Calculated properties

Task: estimate the r²SCAN+rVV10 result for one triplet O2 molecule in glassy ZrSiO₄ (most stable site in a single supercell, center 2.52 Å from the nearest unperturbed host atom, shortest guest–host distance d(O–O) = 2.63 Å) (remark: not checked against measurements; a learned potential made the glass; bonds of the glass change; the search can miss sites where the gas takes an electron or reacts).
Answer: gas insertion energy E_ins (w.r.t. the free gas, negative for binding) 0.05 eV and zero-point energy correction to the solution energy 0.04 eV

Q: What does optB86b-vdW on r²SCAN geometries give for Pt migration by the interstitial mechanism in RuSi [Pm-3m] (remark: not checked against measurements)?
A: The migration barrier in all three dimensions is 0.59 eV, the solution energy at the highest saddle point, relative to bulk Pt is 7.76 eV, the energy of the true interstitial relative to the lowest-energy configuration, in which it occupies a host site is 0.39 eV and the Em for the direct interstitial mechanism, solute never residing on a host site is 0.20 eV.

Q: What does HSE06 on r²SCAN geometries give for an O atom (bonded to 1 In and 3 Ga; 3.43 Å from the defect) at an O vacancy (charge +2; the missing O was bonded to 1 In and 2 Ga; nearest metals Ga at 2.0 Å, Ga at 2.3 Å, In at 2.5 Å, Ga at 2.9 Å and Ga at 3.1 Å) in amorphous In-Ga oxide (In:Ga = 1:2) (remark: such values missed their lab check; a learned potential made the glass)?
A: The C_Q(¹⁷O) is -2.94 MHz.

Task: estimate the LAK on r²SCAN geometries result for a hydroxyl's O at interstitial H (charge +1) in amorphous ternary oxide containing gallium and zinc in a mole ratio of 1 to 2 (remark: such values missed their lab check; a learned potential made the glass; most sites include a lasting rearrangement of the glass).
Answer: mean abs(C_Q) of ¹⁷O over 3 sites coordinated by 2 Zn 6.55 MHz and mean abs(C_Q) of ¹⁷O over 9 sites coordinated by 3 Zn 5.74 MHz

Task: estimate the rev-vdW-DF2 result for Nb/1T-HfS₂ monolayer (single adatom) (remark: the same calculation in r2SCAN+rVV10 missed its lab check on metal adatoms).
Answer: adatom adsorption energy E_ads (gas-phase atom as zero, negative if bound) -5.222 eV

Task: estimate the rev-vdW-DF2 result for the reaction SiHCl3* → SiCl3* + H* on Si-terminated C54-TiSi2(111) precovered with 3.9 (Cp) per nm² (in-plane cell area 1.82 nm²) (remark: this method missed its lab check on clean surfaces' barriers; the layer has a lower arrangement that the search missed; DFT didn't follow the whole path; the saddle is mainly another motion than the bond's breaking; the clean surface's cell may differ in width; the clean surface's value is doubtful; it binds differently on the clean surface).
Answer: transition-state energy relative to that on the clean surface, both referenced to the gas phase 1.79 eV

Q: What does r²SCAN+rVV10 give for the reaction O-SiH(NMe2)2* + NH3 → O-Si(NH2)(NMe2)2* + H2 (co-reactant's ligand exchange; following O-H* + SiH(NMe2)3 → O-SiH(NMe2)2* + HNMe2; the grafted Si is bonded to one O of the surface) on α-cristobalite SiO2(101) with 4.9 single silanols per nm² (1.63 nm² cell)?
A: The TS bond length of the new Si-N bond is 1.89 Å, the TS bond length of the new H-O bond is 1.54 Å, the hydrogen-hydrogen distance at the transition state for the bond the reaction forms is 0.89 Å, the TS bond length of the scissile N-H bond is 1.07 Å, the TS bond length of the scissile O-H bond is 1.34 Å and the TS bond length of the scissile Si-H bond is 1.82 Å.

Q: What does r²SCAN+rVV10 give for aniline adsorbed on fluorinated α-Al2O3(0001), with 5.1 terminal F and 5.1 bridging F per nm² (coverage 0.73 per nm², intact) (remark: not checked against measurements)?
A: The adsorption energy, negative when adsorption is favourable is -1.56 eV.

Q: What does HISS give for a near-interface Ge vacancy in SiO₂/Si₀.₇₅Ge₀.₂₅(110) (Si₀.₇₅Ge₀.₂₅ pseudomorphic to Si) (4.6 Å inside the Si₀.₇₅Ge₀.₂₅ layer from interface no. 2, 4-fold Si coordination) (remark: one site in one model; one charge is only metastable; a nearby site is lower; a lower state of another sort isn't counted; includes a wider rearrangement of the stack; the carrier is trapped on other atoms nearby; its rebonding leaves an atom further out short of a bond; the same calculation in HSE06 missed its lab check)?
A: The energy of the 0/-1 transition level relative to the valence-band edge of Si₀.₇₅Ge₀.₂₅ is 2.11 eV and the energy of the -1/-2 transition level relative to the valence-band edge of Si₀.₇₅Ge₀.₂₅ is -1.02 eV.

Q: What does r²SCAN-D4//ωB97X-D3(BJ) give for the reactant complex of the gas-phase ligand exchange Ru(MeCp)2 + Al(CH3)3 → Ru(MeCp)(CH3) + Al(MeCp)(CH3)2 (S = 0) (remark: not checked against measurements)?
A: The 298 K enthalpy referenced to the isolated reactants is -22.7 kJ/mol.

Q: What does B2GP-PLYP-D3(BJ)//ωB97X-D3(BJ) give for the gas-phase dissociative electron attachment e⁻ + As(NEtMe)2(OH) → As(NEtMe)2 + OH⁻ (remark: not checked against measurements)?
A: The thermochemical threshold at 0 K is 1.90 eV.

Task: estimate the harmonic transition-state theory on optB88-vdW//rev-vdW-DF2 result for the reaction Ir(cod)(Cp)* + O* → Ir(Cp)* + cyclo[CH(O)CH2CH2CHCHCH2CH2CH]* on Ir(100) (cod: 1,5-cyclooctadiene) (remark: the same calculation in rev-vdW-DF2 missed its lab check on barriers; the path may rise further; only an estimate, as no saddle converged).
Answer: log10 of the forward rate constant in site⁻¹ s⁻¹ at 200 °C and unit coverages -6.0, log10 of the forward rate constant in site⁻¹ s⁻¹ at 300 °C and unit coverages -2.7, log10 of the forward rate constant in site⁻¹ s⁻¹ at 400 °C and unit coverages -0.3 and log10 of the reverse rate constant in s⁻¹ at 300 °C, per site at unit coverages -25.7

Q: What does LDA on PBEsol geometries give for randomly distributed Cr_Mo substitutional defects in cubic Mo [Im-3m] (6.0 per 100 host sites, ferromagnetic initial configuration)?
A: The Fermi-level DOS per atom is 0.58 states/(eV atom).

Task: estimate the r2SCAN meta-GGA result for B diffusion along the Cu(111)/β-Si₃N₄(0001) coincidence interface (9:1 surface unit cells, twist angle 0°, in-plane strain in Si₃N₄ of -0.3% and -0.3%) (remark: this method missed its lab check; an idealized interface).
Answer: segregation energy from the Cu lattice interior, most stable bulk site as reference (negative = stable segregation) -1.01 eV

Q: What does r2SCAN meta-GGA give for cleavage along a (10-10) plane decorated with H interstitials in hexagonal gallium nitride GaN [P6₃mc] (wurtzite phase, H areal density 6.04 nm⁻², i.e. 1 per in-plane primitive cell, no net charge, cleavage between atomic layers separated by 1.84 Å, mixed Ga/N termination on each side)?
A: The max. atomic magnetic moment (rigid cleavage, fully separated) is 0.24 Bohr magnetons.

Q: What does CCSD(T)//ωB97X-D3(BJ) give for ligand exchange between Sn(CH₃)₄ and SiH₃N(CH₃)₂ to give Sn(N(CH₃)₂)(CH₃)₃ and SiH₃CH₃ in the gas phase (remark: not checked against measurements)?
A: The ΔrH(298 K) is 27.8 kJ/mol.